{"compound": "AgSbSe", "space_group": "Pnma, No. 62", "method": "mBJ", "photon energy at which the absorption coefficient reaches 10 μm⁻¹ [eV]": 1.549, "reflectivity at 589 nm [%]": 33.58, "n(589 nm)": 3.468, "k (589 nm)": 0.961, "n(193 nm)": 1.823, "k (193 nm)": 1.747}
{"compound": "MnNaSi2O6 pyroxene", "system": "neutral manganese vacancy, 40-atom supercell, elemental reference states", "method": "r2SCAN+rVV10", "defect formation enthalpy ΔH_f [eV]": 7.01}
{"compound": "SnFe5", "space_group": "C2/m, No. 12", "method": "HSE12s", "calculated VBM–CBM gap [eV]": 0.00}
{"compound": "Zn2SiO4-V", "space_group": "Imma, No. 74", "method": "r2SCAN+rVV10", "ΔE_f [eV atom⁻¹]": -2.23, "expt.": "Zn2SiO4 (willemite, R-3): formation enthalpy -1584 kJ/mol (298 K)"}
{"compound": "In4HgP4S", "space_group": "R3m, No. 160", "system": "antimony substituting for sulfur, 1 of 4 replaced", "method": "DFT-PBEsol", "substitutional energy [eV]": 1.72}
{"compound": "Ag2SiSe3", "space_group": "Cmc21, No. 36", "system": "(100) surface, 12.0 Å thick", "method": "rMGGAC", "CBM depth below vacuum [eV]": 3.62}
{"compound": "CoPSe", "space_group": "Pbca, No. 61", "method": "WC", "remark": "doubtful: it includes the strain energy of another functional's geometry", "ΔE_f [eV atom⁻¹]": -0.50}
{"compound": "LiAuP2", "space_group": "C2/m", "method": "DFT-r2SCAN", "separation of the closest pair of atoms [Å]": 2.229}
{"compound": "RhBaTeO6", "space_group": "P312, No. 149", "method": "WC", "magnetic moment per atom [μB/atom]": 0.11}
{"compound": "ZnTe", "space_group": "R-3m, No. 166", "system": "ultrathin sheet, 3L", "method": "HSE06+D3", "calculated lowest direct bandgap [eV]": 1.798, "hole conductivity effective mass (directional harmonic mean) [m_e]": 0.304, "expt.": "bulk ZnTe (cubic, F-43m): band gap 2.26 eV (300 K)"}
{"compound": "Ag3GaAl2", "space_group": "Pmmn", "system": "(010) surface, 8.7 Å film", "method": "DFT-PBEsol", "average DOS within approximately ±0.2 eV of the Fermi level [states/eV per atom]": 0.296}
{"compound": "In2Se", "space_group": "P63/mmc, No. 194", "system": "(0001) surface, 5.6 Å thick", "method": "r2SCAN+SOC", "E_surf [J/m2]": 0.19}
{"compound": "NbTi3O8", "space_group": "C2/m", "system": "neutral O interstitial, 36-atom cell", "method": "DFT-r2SCAN", "largest displacement of a host atom [Å]": 1.060}
{"compound": "GaCo2AgF8", "space_group": "Cmmm, No. 65", "system": "neutral hydrogen interstitial, 24-atom supercell, elemental reference states", "method": "DFT-r2SCAN", "remark": "not the ground state", "defect formation enthalpy ΔH_f [eV]": 0.56}
{"compound": "ZrP2O6F2", "system": "neutral F vacancy in a sheet, 33-atom cell", "method": "TASK", "remark": "doubtful", "ionization potential (IP) [eV]": 6.64}
{"compound": "TiSn3SAsSe6", "space_group": "Cm", "system": "close pair", "method": "rVV10", "a-axis lattice constant [Å]": 13.68, "length of lattice vector b [Å]": 7.940, "length of lattice vector c [Å]": 13.54, "shortest As···As pair distance d_min [Å]": 2.476}